We ran r²SCAN on Ba8Rh2Ag [C2/m, #12] and found that its product of resistivity and electron mean free path along the least favourable axis is 82.0 ×10⁻¹⁶ Ω m² and its current spin polarization is -6 %.